* intermetallic Ca₂Ga (C2/m, #12): r²SCAN square root of the Fermi-surface average of v_F² 3.52 10⁵ m/s, unscreened plasma frequency along a 3.13 eV, b-axis plasma frequency 2.33 eV, plasma frequency ωp along c 2.30 eV, difference between the largest and smallest ωp from the r²SCAN meta-GGA 0.92 eV
* Ruddlesden-Popper Sr₂MnO₄, temperature: 300: r²SCAN+U (remark: without scattering by spins) lattice thermal conductivity along the most conductive direction at 300 K (BTE, r2SCAN+U) 11.81 W/(m K), orientation-averaged κph at 300 K with all elements monoisotopic (Boltzmann transport, r2SCAN with a Hubbard U correction) 10.49 W/(m K), lattice thermal conductivity along the a axis at 300 K from the Boltzmann transport equation with r2SCAN+U 11.81 W/(m K), r2SCAN+U phonon thermal conductivity in the b direction at 300 K from the Boltzmann transport equation 11.81 W/(m K), κL along c at 300 K (r2SCAN+U, phonon BTE) 7.72 W/(m K)